Calculated properties

Compound  Symmetry  Case  Method  Remark  Equilibrium activation energy for diffusion by the W vacancy mechanism, relative to its most stable site (W-rich limit) [eV]  C-rich equilibrium activation enthalpy of diffusion via V_W, with its most stable site as the zero of energy [eV]
tungsten carbide  P6̄m2  Ir impurity, Δμi ≤ 0 and vacancy E_f ≥ 0 as the only bounds on the rich limits, no limits from other compounds  RPBE on r²SCAN geometries  the same calculation in r2SCAN missed its lab check  9.46  9.06
ditungsten carbide  P3̄1m  Be impurity, Δμi ≤ 0 and vacancy E_f ≥ 0 as the only bounds on the rich limits, no limits from other compounds  r²SCAN  this method missed its lab check  3.82  3.77